Computed values

We ran the study of adsorption in HSE06 (starting from r²SCAN's structures) on the (0001) surface of RuIr2Zn9 (P6_3/mmc, hexagonal) and found that its HSE06 adsorption energy of C is 4.23 eV, its HSE06 adsorption energy of CH3 is 0.91 eV and its HSE06 adsorption energy of C relative to that of CH3 is 3.32 eV.